Calculated properties

InGaZnO₄ (amorphous, quench rate = 3 K/ps), O atom (bonded to 2 In and 2 Zn; 2.98 Å from the defect) at an O vacancy holding two H (charge 0; as two H on metals; the missing O was bonded to 2 In, 1 Ga and 1 Zn; nearest metals Ga at 1.7 Å, Zn at 2.0 Å, In at 2.2 Å, In at 2.6 Å and Zn at 3.3 Å) | r2SCAN meta-GGA (remark: such values missed their lab check; a learned potential made the glass) | nuclear quadrupole coupling constant C_Q of ¹⁷O -1.74 MHz | electric-field-gradient (EFG) asymmetry η 0.74